DFT results

We ran r²SCAN with HSE06 band edges on Al3Ag on amorphous HfO2 (remark: a learned potential made the glass; doubtful) and found that its Schottky barrier Φ_p is 4.395 eV.

We ran r²SCAN with HSE06 band edges on a-ZrO2 with a crystalline W3Ir metal gate, with 4.5 O/nm² at the interface (remark: a learned potential made the glass; doubtful) and found that its Schottky barrier Φ_p is 3.316 eV.